Pd3Bi2S2 (space group C2/m, #12), r2SCAN structure, axes c < b < a; LAK + Boltzmann transport with a constant mean free path (remark: not checked against measurements); transverse ordinary magnetoresistance Δρ/ρ0 (three-axis mean, B × mean free path = 100 T·nm): 1.6 %; transverse ordinary magnetoresistance Δρ/ρ0 (three-axis mean, B × mean free path = 1000 T·nm): 47 %; orbital LMR at B × MFP = 100 T nm (mean of three axes): 0.78 %; orbital LMR at B × MFP = 1000 T nm (mean of three axes): 16 %
ZrTe (space group P-6m2, #187), r2SCAN structure; PBEsol + Boltzmann transport with a constant mean free path (remark: not checked against measurements; its Fermi surface is small, so slight doping could change this greatly); transverse ordinary magnetoresistance Δρ/ρ0 (three-axis mean, B × mean free path = 100 T·nm): 4.0 %; transverse ordinary magnetoresistance Δρ/ρ0 (three-axis mean, B × mean free path = 1000 T·nm): 150 %; orbital LMR at B × MFP = 100 T nm (mean of three axes): 1.1 %; orbital LMR at B × MFP = 1000 T nm (mean of three axes): 10 %
NbNiSi (space group Pnma, #62), r2SCAN structure, axes b < a < c; PBEsol + Boltzmann transport with a constant mean free path (remark: not checked against measurements); transverse ordinary magnetoresistance Δρ/ρ0 (three-axis mean, B × mean free path = 100 T·nm): 2.4 %; transverse ordinary magnetoresistance Δρ/ρ0 (three-axis mean, B × mean free path = 1000 T·nm): 52 %; orbital LMR at B × MFP = 100 T nm (mean of three axes): 1.4 %; orbital LMR at B × MFP = 1000 T nm (mean of three axes): 26 %
BaNi2P4 (space group I4/mmm), r2SCAN structure; PBEsol + Boltzmann transport with a constant mean free path (remark: not checked against measurements); transverse ordinary magnetoresistance Δρ/ρ0 (three-axis mean, B × mean free path = 100 T·nm): 2.5 %; transverse ordinary magnetoresistance Δρ/ρ0 (three-axis mean, B × mean free path = 1000 T·nm): 63 %; orbital LMR at B × MFP = 100 T nm (mean of three axes): 0.98 %; orbital LMR at B × MFP = 1000 T nm (mean of three axes): 15 %
Li2AuGa (space group F-43m, #216), r2SCAN structure; PBEsol + Boltzmann transport with a constant mean free path (remark: not checked against measurements); transverse ordinary magnetoresistance Δρ/ρ0 (three-axis mean, B × mean free path = 100 T·nm): 0.37 %; transverse ordinary magnetoresistance Δρ/ρ0 (three-axis mean, B × mean free path = 1000 T·nm): 15 %; orbital LMR at B × MFP = 100 T nm (mean of three axes): 0.30 %; orbital LMR at B × MFP = 1000 T nm (mean of three axes): 9.1 %
Ni2Ge (space group Pnma), r2SCAN structure, axes b < a < c; HSE06 + Boltzmann transport with a constant mean free path (remark: not checked against measurements); transverse ordinary magnetoresistance Δρ/ρ0 (three-axis mean, B × mean free path = 100 T·nm): 1.2 %; transverse ordinary magnetoresistance Δρ/ρ0 (three-axis mean, B × mean free path = 1000 T·nm): 25 %; orbital LMR at B × MFP = 100 T nm (mean of three axes): 0.73 %; orbital LMR at B × MFP = 1000 T nm (mean of three axes): 15 %
Heusler MgNi2In (space group Fm-3m, #225), r2SCAN structure; r2SCAN with spin–orbit coupling + Boltzmann transport with a constant mean free path (remark: not checked against measurements); transverse ordinary magnetoresistance Δρ/ρ0 (three-axis mean, B × mean free path = 100 T·nm): 1.0 %; transverse ordinary magnetoresistance Δρ/ρ0 (three-axis mean, B × mean free path = 1000 T·nm): 24 %; orbital LMR at B × MFP = 100 T nm (mean of three axes): 0.15 %; orbital LMR at B × MFP = 1000 T nm (mean of three axes): 4.3 %
LaOs2 (space group P63/mmc, #194), r2SCAN structure; r2SCAN + Boltzmann transport with a constant mean free path (remark: not checked against measurements); transverse ordinary magnetoresistance Δρ/ρ0 (three-axis mean, B × mean free path = 100 T·nm): 2.5 %; transverse ordinary magnetoresistance Δρ/ρ0 (three-axis mean, B × mean free path = 1000 T·nm): 55 %; orbital LMR at B × MFP = 100 T nm (mean of three axes): 0.86 %; orbital LMR at B × MFP = 1000 T nm (mean of three axes): 12 %
CsCl-type ScAu, r2SCAN structure; LAK + Boltzmann transport with a constant mean free path (remark: not checked against measurements; the lattice has imaginary phonons at 295 K in one or more functionals); transverse ordinary magnetoresistance Δρ/ρ0 (three-axis mean, B × mean free path = 100 T·nm): 0.80 %; transverse ordinary magnetoresistance Δρ/ρ0 (three-axis mean, B × mean free path = 1000 T·nm): 18 %; orbital LMR at B × MFP = 100 T nm (mean of three axes): 0.18 %; orbital LMR at B × MFP = 1000 T nm (mean of three axes): 4.1 %
B2 CuBe, r2SCAN structure; r2SCAN + Boltzmann transport with a constant mean free path (remark: not checked against measurements); transverse ordinary magnetoresistance Δρ/ρ0 (three-axis mean, B × mean free path = 100 T·nm): 0.26 %; transverse ordinary magnetoresistance Δρ/ρ0 (three-axis mean, B × mean free path = 1000 T·nm): 9.6 %; orbital LMR at B × MFP = 100 T nm (mean of three axes): 0.089 %; orbital LMR at B × MFP = 1000 T nm (mean of three axes): 5.0 %
Ta5Ga3 (space group I4/mcm, #140), r2SCAN structure; r2SCAN + Boltzmann transport with a constant mean free path (remark: not checked against measurements); transverse ordinary magnetoresistance Δρ/ρ0 (three-axis mean, B × mean free path = 100 T·nm): 4.0 %; transverse ordinary magnetoresistance Δρ/ρ0 (three-axis mean, B × mean free path = 1000 T·nm): 73 %; orbital LMR at B × MFP = 100 T nm (mean of three axes): 2.1 %; orbital LMR at B × MFP = 1000 T nm (mean of three axes): 31 %
KHgAs (space group P63/mmc, #194), r2SCAN structure; PBEsol + Boltzmann transport with a constant mean free path (remark: not checked against measurements; without dispersion, so weakly bound layers or chains may lie too far apart; its Fermi surface is small, so slight doping could change this greatly; it has a gap, or nearly one, in some functional, so may be no metal); transverse ordinary magnetoresistance Δρ/ρ0 (three-axis mean, B × mean free path = 100 T·nm): 6.6 %; transverse ordinary magnetoresistance Δρ/ρ0 (three-axis mean, B × mean free path = 1000 T·nm): 260 %; orbital LMR at B × MFP = 100 T nm (mean of three axes): 1.2 %; orbital LMR at B × MFP = 1000 T nm (mean of three axes): 8.6 %
LiPtGa2 (space group Fm-3m, #225), r2SCAN structure; r2SCAN + Boltzmann transport with a constant mean free path (remark: not checked against measurements); transverse ordinary magnetoresistance Δρ/ρ0 (three-axis mean, B × mean free path = 100 T·nm): 0.96 %; transverse ordinary magnetoresistance Δρ/ρ0 (three-axis mean, B × mean free path = 1000 T·nm): 23 %; orbital LMR at B × MFP = 100 T nm (mean of three axes): 0.90 %; orbital LMR at B × MFP = 1000 T nm (mean of three axes): 21 %
CaPtAl (space group Pnma, #62), r2SCAN structure, axes b < a < c; r2SCAN with spin–orbit coupling + Boltzmann transport with a constant mean free path (remark: not checked against measurements); transverse ordinary magnetoresistance Δρ/ρ0 (three-axis mean, B × mean free path = 100 T·nm): 2.8 %; transverse ordinary magnetoresistance Δρ/ρ0 (three-axis mean, B × mean free path = 1000 T·nm): 82 %; orbital LMR at B × MFP = 100 T nm (mean of three axes): 1.1 %; orbital LMR at B × MFP = 1000 T nm (mean of three axes): 24 %
La3Sn7 (space group Cmmm, #65), r2SCAN structure, axes a < c < b; r2SCAN with spin–orbit coupling + Boltzmann transport with a constant mean free path (remark: not checked against measurements); transverse ordinary magnetoresistance Δρ/ρ0 (three-axis mean, B × mean free path = 100 T·nm): 5.9 %; transverse ordinary magnetoresistance Δρ/ρ0 (three-axis mean, B × mean free path = 1000 T·nm): 120 %; orbital LMR at B × MFP = 100 T nm (mean of three axes): 2.8 %; orbital LMR at B × MFP = 1000 T nm (mean of three axes): 37 %
Ta3Sn (space group Pm-3n, #223), r2SCAN structure; LAK + Boltzmann transport with a constant mean free path (remark: not checked against measurements); transverse ordinary magnetoresistance Δρ/ρ0 (three-axis mean, B × mean free path = 100 T·nm): 1.5 %; transverse ordinary magnetoresistance Δρ/ρ0 (three-axis mean, B × mean free path = 1000 T·nm): 43 %; orbital LMR at B × MFP = 100 T nm (mean of three axes): 0.53 %; orbital LMR at B × MFP = 1000 T nm (mean of three axes): 9.4 %
Ti2Ag (space group I4/mmm, #139), r2SCAN structure; PBEsol + Boltzmann transport with a constant mean free path (remark: not checked against measurements); transverse ordinary magnetoresistance Δρ/ρ0 (three-axis mean, B × mean free path = 100 T·nm): 0.35 %; transverse ordinary magnetoresistance Δρ/ρ0 (three-axis mean, B × mean free path = 1000 T·nm): 17 %; orbital LMR at B × MFP = 100 T nm (mean of three axes): 0.24 %; orbital LMR at B × MFP = 1000 T nm (mean of three axes): 12 %
α-W, r2SCAN structure; PBEsol + Boltzmann transport with a constant mean free path (remark: not checked against measurements); transverse ordinary magnetoresistance Δρ/ρ0 (three-axis mean, B × mean free path = 100 T·nm): 1.1 %; transverse ordinary magnetoresistance Δρ/ρ0 (three-axis mean, B × mean free path = 1000 T·nm): 34 %; orbital LMR at B × MFP = 100 T nm (mean of three axes): 0.072 %; orbital LMR at B × MFP = 1000 T nm (mean of three axes): 1.0 %
BaZn2Sn2 (space group P4/nmm), r2SCAN structure; LAK + Boltzmann transport with a constant mean free path (remark: not checked against measurements); transverse ordinary magnetoresistance Δρ/ρ0 (three-axis mean, B × mean free path = 100 T·nm): 4.7 %; transverse ordinary magnetoresistance Δρ/ρ0 (three-axis mean, B × mean free path = 1000 T·nm): 110 %; orbital LMR at B × MFP = 100 T nm (mean of three axes): 2.5 %; orbital LMR at B × MFP = 1000 T nm (mean of three axes): 19 %
LuCu4Al8 (space group I4/mmm, #139), r2SCAN structure; r2SCAN with spin–orbit coupling + Boltzmann transport with a constant mean free path (remark: not checked against measurements); transverse ordinary magnetoresistance Δρ/ρ0 (three-axis mean, B × mean free path = 100 T·nm): 3.8 %; transverse ordinary magnetoresistance Δρ/ρ0 (three-axis mean, B × mean free path = 1000 T·nm): 86 %; orbital LMR at B × MFP = 100 T nm (mean of three axes): 1.9 %; orbital LMR at B × MFP = 1000 T nm (mean of three axes): 27 %
HfCuSi2 (space group P4/nmm, #129), r2SCAN structure; LAK + Boltzmann transport with a constant mean free path (remark: not checked against measurements); transverse ordinary magnetoresistance Δρ/ρ0 (three-axis mean, B × mean free path = 100 T·nm): 2.1 %; transverse ordinary magnetoresistance Δρ/ρ0 (three-axis mean, B × mean free path = 1000 T·nm): 53 %; orbital LMR at B × MFP = 100 T nm (mean of three axes): 1.2 %; orbital LMR at B × MFP = 1000 T nm (mean of three axes): 19 %
LuPtGe (space group Pnma, #62), r2SCAN structure, axes b < a < c; r2SCAN + Boltzmann transport with a constant mean free path (remark: not checked against measurements); transverse ordinary magnetoresistance Δρ/ρ0 (three-axis mean, B × mean free path = 100 T·nm): 2.2 %; transverse ordinary magnetoresistance Δρ/ρ0 (three-axis mean, B × mean free path = 1000 T·nm): 47 %; orbital LMR at B × MFP = 100 T nm (mean of three axes): 1.3 %; orbital LMR at B × MFP = 1000 T nm (mean of three axes): 24 %
Ti2SnC MAX phase (space group P63/mmc, #194), r2SCAN structure; HSE06 + Boltzmann transport with a constant mean free path (remark: not checked against measurements); transverse ordinary magnetoresistance Δρ/ρ0 (three-axis mean, B × mean free path = 100 T·nm): 0.52 %; transverse ordinary magnetoresistance Δρ/ρ0 (three-axis mean, B × mean free path = 1000 T·nm): 21 %; orbital LMR at B × MFP = 100 T nm (mean of three axes): 0.24 %; orbital LMR at B × MFP = 1000 T nm (mean of three axes): 6.3 %
HfSn (space group P213, #198), r2SCAN structure; LAK + Boltzmann transport with a constant mean free path (remark: not checked against measurements; the lattice has imaginary phonons at 295 K in one or more functionals); transverse ordinary magnetoresistance Δρ/ρ0 (three-axis mean, B × mean free path = 100 T·nm): 0.94 %; transverse ordinary magnetoresistance Δρ/ρ0 (three-axis mean, B × mean free path = 1000 T·nm): 36 %; orbital LMR at B × MFP = 100 T nm (mean of three axes): 0.59 %; orbital LMR at B × MFP = 1000 T nm (mean of three axes): 18 %
alpha-Ta2C, r2SCAN structure; PBEsol + Boltzmann transport with a constant mean free path (remark: not checked against measurements); transverse ordinary magnetoresistance Δρ/ρ0 (three-axis mean, B × mean free path = 100 T·nm): 2.1 %; transverse ordinary magnetoresistance Δρ/ρ0 (three-axis mean, B × mean free path = 1000 T·nm): 82 %; orbital LMR at B × MFP = 100 T nm (mean of three axes): 1.5 %; orbital LMR at B × MFP = 1000 T nm (mean of three axes): 43 %
W2N (space group I41/amd, #141), r2SCAN structure; r2SCAN with spin–orbit coupling + Boltzmann transport with a constant mean free path (remark: not checked against measurements; the lattice has imaginary phonons at 295 K in one or more functionals); transverse ordinary magnetoresistance Δρ/ρ0 (three-axis mean, B × mean free path = 100 T·nm): 0.98 %; transverse ordinary magnetoresistance Δρ/ρ0 (three-axis mean, B × mean free path = 1000 T·nm): 38 %; orbital LMR at B × MFP = 100 T nm (mean of three axes): 0.48 %; orbital LMR at B × MFP = 1000 T nm (mean of three axes): 16 %
Ca6Cu2Sn7 (space group C2/m), r2SCAN structure, axes b < c < a; PBEsol + Boltzmann transport with a constant mean free path (remark: not checked against measurements); transverse ordinary magnetoresistance Δρ/ρ0 (three-axis mean, B × mean free path = 100 T·nm): 3.7 %; transverse ordinary magnetoresistance Δρ/ρ0 (three-axis mean, B × mean free path = 1000 T·nm): 88 %; orbital LMR at B × MFP = 100 T nm (mean of three axes): 1.8 %; orbital LMR at B × MFP = 1000 T nm (mean of three axes): 25 %
LiRuIn2 (space group Fm-3m, #225), r2SCAN structure; LAK + Boltzmann transport with a constant mean free path (remark: not checked against measurements); transverse ordinary magnetoresistance Δρ/ρ0 (three-axis mean, B × mean free path = 100 T·nm): 0.39 %; transverse ordinary magnetoresistance Δρ/ρ0 (three-axis mean, B × mean free path = 1000 T·nm): 16 %; orbital LMR at B × MFP = 100 T nm (mean of three axes): 0.22 %; orbital LMR at B × MFP = 1000 T nm (mean of three axes): 7.6 %
LuB2C (space group Pbam, #55), r2SCAN structure, axes c < a < b; r2SCAN with spin–orbit coupling + Boltzmann transport with a constant mean free path (remark: not checked against measurements); transverse ordinary magnetoresistance Δρ/ρ0 (three-axis mean, B × mean free path = 100 T·nm): 3.2 %; transverse ordinary magnetoresistance Δρ/ρ0 (three-axis mean, B × mean free path = 1000 T·nm): 64 %; orbital LMR at B × MFP = 100 T nm (mean of three axes): 0.62 %; orbital LMR at B × MFP = 1000 T nm (mean of three axes): 14 %
B1 ScAs, r2SCAN structure; r2SCAN + Boltzmann transport with a constant mean free path (remark: not checked against measurements); transverse ordinary magnetoresistance Δρ/ρ0 (three-axis mean, B × mean free path = 100 T·nm): 1.3 %; transverse ordinary magnetoresistance Δρ/ρ0 (three-axis mean, B × mean free path = 1000 T·nm): 75 %; orbital LMR at B × MFP = 100 T nm (mean of three axes): 0.089 %; orbital LMR at B × MFP = 1000 T nm (mean of three axes): 1.5 %
antifluorite Rh2As, r2SCAN structure; PBEsol + Boltzmann transport with a constant mean free path (remark: not checked against measurements); transverse ordinary magnetoresistance Δρ/ρ0 (three-axis mean, B × mean free path = 100 T·nm): 0.29 %; transverse ordinary magnetoresistance Δρ/ρ0 (three-axis mean, B × mean free path = 1000 T·nm): 14 %; orbital LMR at B × MFP = 100 T nm (mean of three axes): 0.077 %; orbital LMR at B × MFP = 1000 T nm (mean of three axes): 2.0 %
A15 Mo3Ga (space group Pm-3n), r2SCAN structure; PBEsol + Boltzmann transport with a constant mean free path (remark: not checked against measurements); transverse ordinary magnetoresistance Δρ/ρ0 (three-axis mean, B × mean free path = 100 T·nm): 1.6 %; transverse ordinary magnetoresistance Δρ/ρ0 (three-axis mean, B × mean free path = 1000 T·nm): 35 %; orbital LMR at B × MFP = 100 T nm (mean of three axes): 0.30 %; orbital LMR at B × MFP = 1000 T nm (mean of three axes): 3.3 %